Simulation summary

Mg diffusion along the Rh(111)/N-terminated TiN(111) coincidence interface, matched at 16:13 surface cells, rotated by 13.9°, TiN strained by -0.4% and -0.4%
functional: PBEsol
remark: the same calculation in r2SCAN missed its lab check; an idealized interface
ΔE_sub of Mg relative to the most stable Mg state there: 0.00 eV
energy of the Mg_Rh–V_Rh pair relative to the most stable Mg state there: 0.68 eV

transgranular (lattice) diffusion of Mg in fcc Rh
functional: PBEsol
remark: the same calculation in r2SCAN missed its lab check
ΔE_sub of Mg relative to the most stable Mg state there: 0.00 eV
energy of the Mg_Rh–V_Rh pair relative to the most stable Mg state there: 1.97 eV

Mg diffusion along the Σ3(112)[1-10] symmetric tilt GB in fcc Cu
functional: RPBE
remark: the same calculation in r2SCAN missed its lab check
ΔE_sub of Mg relative to the most stable Mg state there: 0.00 eV
energy of the Mg_Cu–V_Cu pair relative to the most stable Mg state there: 0.50 eV
E(Mg interstitial or interstitialcy) − E(most stable Mg state there): 0.95 eV